When Cu3In2ScO6 (C2/m) (on the lattice of Cu3In2AlO6) is calculated with hybrid DFT (HSE06), the calculated band gap is 2.69 eV.